First-principles data

According to rev-vdW-DF2, solid Sn(C7H5O2)2 (C7H5O2 has SMILES O=c1cccccc1[O-]) (molecular crystal, space group P-1, 2 formula units per primitive cell) has an average tin–oxygen bond length of 2.240 Å, a minimum intermolecular O–H distance of 2.26 Å, a shortest intermolecular d(C···C) of 3.26 Å, a shortest intermolecular d(H···H) of 2.19 Å and a minimum intermolecular Sn–C distance of 3.65 Å.